Formula, Space group, Case, Functional, Remark, Result
lone molybdenum adatom on suspended monolayer 1H-WS₂ with one W vacancy and its entire first S coordination shell of six atoms also vacant, -, in its most strongly bound position, r2SCAN+rVV10, -, perpendicular distance from the mid-plane of the sheet 0.11 Å; Bader charge on the Mo atom 0.47 e; m_Hirshfeld(Mo) 2.40 Bohr magnetons; spin moment of the whole cell (N↑ − N↓) 0.0 Bohr magnetons; shortest Mo-W distance 2.98 Å
"loss of one F atom from adsorbed HfH(NH)F to the Hf/N-terminated HfN(100) surface, leaving HfH(NH)* and F*", -, -, harmonic transition-state theory on RPBE//rev-vdW-DF2, -, "log10 of the forward rate coefficient in s⁻¹ at 200 °C -3.2; log10 of the forward rate coefficient in s⁻¹ at 300 °C -0.5; log10 of the forward rate coefficient in s⁻¹ at 400 °C 1.4; log10(k_rev/s⁻¹) at 300 °C, per site at unit coverages 4.1"
"S transport along the coincidence interface of Rh(111) with SiO₂(0001) (α-quartz, O-terminated)", -, "coincidence-site match of 13:4 surface cells, θ = 13.9°, SiO₂ strain -1.5%, -1.5%", PBEsol, the same calculation in r2SCAN missed its lab check; an idealized interface, "vacancy-mediated migration barrier of substitutional S on Rh sites along [1̄01], as an S–vacancy pair 2.35 eV; vacancy-mediated migration barrier of substitutional S on Rh sites along [12̄1], as an S–vacancy pair 2.35 eV; E_m(S_i) along [1̄01], interstitial or interstitialcy 1.12 eV; E_m(S_i) along [12̄1], interstitial or interstitialcy 1.12 eV"
"bare α-quartz SiO2(0001), closed by siloxane bridges", -, "etch step (*O)3SiF + HF(g) → (*O)2SiF2 + *OH (HF breaking the Si-O back bond; once the site has reacted with 1 HF), 1.44 nm² cell", transition-state theory on r2SCAN+rVV10, this method missed its lab check on barriers, "log10 reaction rate (s⁻¹ per free site, from gas, 1 Torr, 25 °C) -10.9; log10 reaction rate (s⁻¹ per free site, from gas, 1 Torr, 250 °C) -5.2; log10 reaction rate (s⁻¹ per free site, from gas, 1 Torr, 600 °C) -2.1; log₁₀ of the surface reaction rate constant k (s⁻¹) from the adsorbed state at 25 °C -6.6; log₁₀ of the surface reaction rate constant k (s⁻¹) from the adsorbed state at 250 °C 1.2; log₁₀ of the surface reaction rate constant k (s⁻¹) from the adsorbed state at 600 °C 5.3"
monoclinic HfO₂, -, "Al_{Hf}-Al_{Hf} pair, charge -1, spin 1/2, about C1 symmetry, nucleus: Al with 6 O at 1.87 to 2.03 Å, part of the defect, 1.92 Å from the atom with the most spin", HSE06, this charge is never the stable one; the isotropic part lacks core polarization, isotropic component of the aluminum-27 hyperfine interaction -20.6 MHz; b(²⁷Al) = (A_∥ − A_iso)/2 1.05 MHz
a single Au adatom on Pt(111) under 1.5% of biaxial tension, -, -, PBEsol, the same calculation in r2SCAN+rVV10 missed its lab check on metal adatoms, ΔE_ads from the free atom (negative = exothermic) -3.344 eV
GaP, F4̄3m, "sodium interstitial at a coherent twin boundary (CTB) lying on (111), rotation-type twin boundary, +1 charge state, with respect to its preferred bulk site on the energetically favored side of the polar interface", r2SCAN (VASP), not checked against measurements; uncertain by about 0.005 eV from the potential step across the fault, "relative defect energy ΔE at a site neighbouring 4 P, 9.1 Å from the fault mid-plane on the anion-face side 0.150 eV"
the reaction Ni(CH2CHCH2)(Cp)* → Ni(CH2CCH2)(Cp)* + H* on Si-terminated NiSi2(111) precovered with 5.2 CH3 per nm², -, 1.15 nm² cell, harmonic transition-state theory on RPBE//rev-vdW-DF2, "DFT didn't follow the whole path; may be too fast, as any rise to the separated fragments isn't counted; the reactant is unbound in this method, so this means little", log10 of the forward rate coefficient in s⁻¹ at 200 °C -5.7; log10 of the forward rate coefficient in s⁻¹ at 300 °C -2.3; log10 of the forward rate coefficient in s⁻¹ at 400 °C 0.1
CH₃CH(CH₃)OH* → CH₃CH(CH₂)OH* + H* on Ru(0001) precovered with 2.9 CH₂CHCH₂/nm², -, supercell area of 1.02 nm², rev-vdW-DF2, this method missed its lab check on clean surfaces' barriers, E_a from the adsorbed reactant 0.82 eV
bare anatase-phase TiO₂ (101) substrate, -, "O atom (bonded to C, and to Ti of the surface; accepting an H bond from O) of intact adsorbed acetylacetone (enol), coverage 0.86 × 10¹⁴ cm⁻²", r2SCAN+rVV10, -, d(O–C) 1.27 Å; O(adsorbate)-Ti(surface) bond distance 2.19 Å; d(H···A) of the H-bond accepted from O 1.60 Å; z coordinate relative to the highest non-hydrogen atom of the slab without adsorbate 1.3 Å
"hydroxylated α-Al2O3(0001), with 15.3 bridging OH per nm², then modified (OH replaced by Br: 0.7 per nm²)", -, "recoil ejection of Br from the surface, momentum imparted along the outward normal to the topmost atom, Br, held to the surface by 1 Br-Al bond, 1.37 nm² surface cell at 0 K", r2SCAN, not checked against measurements, energy required to fully detach neutral Br without re-optimisation of any atomic positions 4.86 eV
SiC, F4̄3m, "substitutional Fe on the Si site at the Si-core 90° Shockley partial, Burgers vector 1/6⟨112⟩, line along ⟨110⟩, glide plane (111), core structure: glide set, with the double-period reconstruction, one defect per 12.3 Å of line", r2SCAN, this method missed its lab check in Si, binding energy to the dislocation (positive = attractive) at a Fermi level 0.52 eV above the VBM 1.96 eV; binding energy to the dislocation (positive = attractive) at a Fermi level 1.72 eV above the VBM 1.13 eV